## Zr$_{2}$CuAl$_{5}$ (space group Pbam)
DFT (r2SCAN) results
mean Bader charge (Zr): 0.90 e
mean Bader charge (Cu): -0.96 e
mean Bader charge (Al): -0.17 e

## Y5ZnGa2 (space group I4/mcm)
DFT (r2SCAN) results
shear modulus: 33.8 GPa
Young's modulus: 85.0 GPa
Poisson ratio: 0.26
density: 5.17 g/cm³
hydrostatic bulk modulus: 58.3 GPa
universal anisotropy index: 0.27

## MgNi$_{7}$B$_{3}$ (space group I4$_{1}$/amd)
DFT (r2SCAN) results
elastic constant (C11): 337 GPa
elastic constant (C12): 158 GPa
elastic constant (C13): 159 GPa
elastic constant (C33): 358 GPa
elastic constant (C44): 80.9 GPa
elastic constant (C66): 85.9 GPa

## Fr$_{8}$Br$_{4}$Cl$_{3}$ (space group C2/m)
r2SCAN+rVV10 results
formation energy: -1.90 eV/atom

## Ge$_{2}$ON$_{2}$ (space group Cmc2$_{1}$)
DFT (r2SCAN) results
hole mass (along b): 2.1 m_e
hole mass (along c): 4.3 m_e
hole mass (along a): 10 m_e

## CrMnCoGe (space group F-43m)
DFT (r2SCAN) results
states at the Fermi level per eV per atom of its element (Cr 3d): 0.48
states at the Fermi level per eV per atom of its element (Mn 3d): 0.061
states at the Fermi level per eV per atom of its element (Co 3d): 0.30
states at the Fermi level per eV per atom of its element (Ge 4s): 0.014
states at the Fermi level per eV per atom of its element (Ge 4p): 0.11

## FrLiZnSe$_{2}$ (space group I-4m2)
r2SCAN+rVV10 results
formation energy: -1.25 eV/atom

## TaCrRh$_{6}$ (space group P4/mmm)
DFT (r2SCAN) results
sizes of spin moments (with spin-orbit coupling, Cr): 2.76 μB

## BaNiPdO$_{4}$ (space group Imma)
r2SCAN+U results
electron mass (along b): 2.6 m_e
electron mass (along c): 2.7 m_e
electron mass (along a): 5.5 m_e

## K$_{2}$ZnPb (space group Cmcm)
DFT (r2SCAN) results
distance to the next valence band: 0.49 eV

## LaHfIr2Al (space group I-4m2)
DFT (r2SCAN) results
shear modulus: 17.0 GPa
Young's modulus: 49.0 GPa
Poisson ratio: 0.44
density: 11.7 g/cm³
hydrostatic bulk modulus: 137 GPa
universal anisotropy index: 3.9

## Ca$_{4}$Ag$_{3}$Zn (space group Pmm2)
DFT (r2SCAN) results
reflectance (450 nm): 67 %
reflectance (550 nm): 71 %
reflectance (633 nm): 69 %
reflectance (650 nm): 68 %